First-principles data

compound, case, theory, remark, "kiz (Maxwellian, Te = 2 eV) [m³/s]", "kiz (Maxwellian, Te = 3 eV) [m³/s]", "kiz (Maxwellian, Te = 5 eV) [m³/s]", "kiz (Maxwellian, Te = 10 eV) [m³/s]"
gaseous CF3Br, name: bromotrifluoromethane, binary-encounter-Bethe (BEB) theory on Hartree-Fock orbitals with an ωB97M-V threshold, not checked against measurements, 9.7e-17, 9.5e-16, 7e-15, 4.2e-14
gaseous Co(C2H4), name: (ethylene)cobalt, binary-encounter-Bethe (BEB) theory on Hartree-Fock orbitals with an ωB97M-V threshold, not checked against measurements; its ionization threshold is unsure; Hartree-Fock's electronic state may differ from DFT's; a ground state's spin is unsure; spin-contaminated, 1.8e-15, 6.9e-15, 2.5e-14, 8.5e-14
gaseous CoEt(CO)3, name: tricarbonyl(ethyl)cobalt, binary-encounter-Bethe (BEB) theory on Hartree-Fock orbitals with an ωB97M-V threshold, not checked against measurements; its ionization threshold is unsure; Hartree-Fock's electronic state may differ from DFT's, 5.3e-16, 3e-15, 1.7e-14, 8.9e-14
gaseous TaCl(OEt), name: chloro(ethoxo)tantalum, binary-encounter-Bethe (BEB) theory on Hartree-Fock orbitals with an ωB97M-V threshold, not checked against measurements; Hartree-Fock's electronic state may differ from DFT's; a ground state's spin is unsure; spin-contaminated, 7.6e-16, 4.6e-15, 2.4e-14, 1.1e-13
gaseous InMe2(NH3), name: amminedimethylindium, binary-encounter-Bethe (BEB) theory on Hartree-Fock orbitals with an ωB97M-V threshold, not checked against measurements, 1.6e-15, 6.8e-15, 2.9e-14, 1.1e-13
gaseous Ta(O)H(OiPr)2, name: hydridodiisopropoxooxotantalum, binary-encounter-Bethe (BEB) theory on Hartree-Fock orbitals with an ωB97M-V threshold, not checked against measurements; Hartree-Fock's electronic state may differ from DFT's, 2.8e-16, 2.9e-15, 2.3e-14, 1.4e-13
gaseous NbF3, name: niobium trifluoride, binary-encounter-Bethe (BEB) theory on Hartree-Fock orbitals with an ωB97M-V threshold, not checked against measurements; Hartree-Fock's electronic state may differ from DFT's; a ground state's spin is unsure, 1.4e-16, 9.7e-16, 6e-15, 3.4e-14
gaseous IrF3, name: iridium trifluoride, binary-encounter-Bethe (BEB) theory on Hartree-Fock orbitals with an ωB97M-V threshold, not checked against measurements; Hartree-Fock's electronic state may differ from DFT's, 3.6e-17, 4.4e-16, 4.2e-15, 3.1e-14
gaseous Mo(CO)5(PMe3), name: pentacarbonyl(trimethylphosphine)molybdenum, binary-encounter-Bethe (BEB) theory on Hartree-Fock orbitals with an ωB97M-V threshold, not checked against measurements; Hartree-Fock's electronic state may differ from DFT's, 1.4e-15, 7.9e-15, 4e-14, 1.9e-13
gaseous TiCp(OMe)2, name: (cyclopentadienyl)dimethoxotitanium, binary-encounter-Bethe (BEB) theory on Hartree-Fock orbitals with an ωB97M-V threshold, not checked against measurements; Hartree-Fock's electronic state may differ from DFT's, 1.4e-15, 7.4e-15, 3.6e-14, 1.6e-13
gaseous Ge(allyl)2, name: bis(allyl)germanium, binary-encounter-Bethe (BEB) theory on Hartree-Fock orbitals with an ωB97M-V threshold, not checked against measurements, 1e-15, 6.3e-15, 3.2e-14, 1.5e-13
gaseous Au(CNMe), name: (methyl isocyanide)gold, binary-encounter-Bethe (BEB) theory on Hartree-Fock orbitals with an ωB97M-V threshold, not checked against measurements; Hartree-Fock's electronic state may differ from DFT's, 1.3e-15, 5.8e-15, 2.5e-14, 9.9e-14
gaseous Zn(allyl), name: (allyl)zinc, binary-encounter-Bethe (BEB) theory on Hartree-Fock orbitals with an ωB97M-V threshold, not checked against measurements, 9.6e-16, 4.9e-15, 2.2e-14, 9e-14
gaseous AlH(OMe)2, name: hydridodimethoxoaluminium, binary-encounter-Bethe (BEB) theory on Hartree-Fock orbitals with an ωB97M-V threshold, not checked against measurements, 1.6e-16, 1.6e-15, 1.2e-14, 7e-14
gaseous FeCl(CO)4, name: tetracarbonylchloroiron, binary-encounter-Bethe (BEB) theory on Hartree-Fock orbitals with an ωB97M-V threshold, not checked against measurements; Hartree-Fock's electronic state may differ from DFT's, 2.6e-16, 2e-15, 1.4e-14, 8.1e-14
gaseous Se(OH)(OiPr), name: hydroxo(isopropoxo)selenium, binary-encounter-Bethe (BEB) theory on Hartree-Fock orbitals with an ωB97M-V threshold, not checked against measurements, 4e-16, 2.8e-15, 1.8e-14, 9.4e-14